Simulation summary

## N (P-1), ε = +1.5% along [010], all other strain components zero
GAM results
remark: doubtful
hole mass (harmonic mean over directions): 5.167 m_e

## In2Ga5N7 (R3m)
r2SCAN results
density: 6.367 g/cm³
mean distance to the nearest neighbour: 1.977 Å
lattice constant a: 3.281 Å
lattice constant c: 56.76 Å
mean distance from the N site to its 4 nearest neighbours: 2.017 Å

## Ag2Pd2SbAs (P4mm)
HSE06 results
density of states within about 0.2 eV of the Fermi level: 0.333 states/eV per atom

## HfFeH (Pmma)
PBEsol results
net moment: 0.31 μB/atom